According to SCAN0, rhombohedral GdOSi [R-3m] has a magnetic moment per atom of 2.3 μB per atom.
According to PET-MAD-S 1.6 (machine-learned potential), rhombohedral GeSeSnTe [R-3m] (R-3m configuration, 38% heteroatomic pairs) has a highest phonon frequency at q = 0 for the cell used in the calculation of 178.2 cm^-1 and a total energy with respect to the R-3m configuration with 25% unlike-atom pairs of -0.289 meV per atom.
At the PBEsol level, hexagonal TaTi5 [P-62m] shows a D(E) averaged from about 0.2 eV below to about 0.2 eV above EF of 1.483 states/eV per atom.
According to PBEsol, monoclinic HgSeTeZn [C2] (P1 configuration, 50% heteroatomic pairs) has an E − E(Cc ordering) of 15.67 meV per atom.
According to PBEsol, La2STeH2 [P-3m1] (+3% uniaxial strain along [1-100]) (remark: doubtful) has a hole effective mass mh* harmonically averaged over directions of 0.642 mₑ.
According to revTPSS, trigonal Mo2Se2Te4V [P3m1] (biaxial ε∥ = +2%, (0001) plane) has a magnetic moment per atom of 0.1 μB per atom.
At the r2SCAN-L level, orthorhombic Al2Co4IrNi [Cmmm] shows a D(E) averaged from about 0.2 eV below to about 0.2 eV above EF of 1.148 states/eV per atom, a spin polarisation near the Fermi level of -36.98 % and a maximum spin magnetic moment on a single atom of 1.092 μ_B.
At the r2SCAN+rVV10 level, monoclinic Cs2NiRhS4 [P2/c] (ε = -3% along [010], all other strain components zero) shows a D(E) averaged from about 0.4 eV below to about 0.4 eV above EF of 0.295 states/eV per atom, a spin polarisation near the Fermi level of 94.11 % and a maximum spin magnetic moment on a single atom of 0.941 μ_B.
According to GAM, tetragonal Hf2Ta5 [I4/mmm] has an average volume per atom of 20 Å³ per atom.
According to r2SCAN+D3(BJ), rhombohedral AgCaITe [R-3m] has a hole effective mass mh* harmonically averaged over directions of 0.561 mₑ.
According to EAM (force field), tetragonal Pt7Ta [I4/mmm] has an incompressibility of 238 GPa.
At the MACE-MPA-0 (machine-learned potential) level, monoclinic BiHf2NaO6 [C2/m] shows an average volume per atom of 18 Å³ per atom.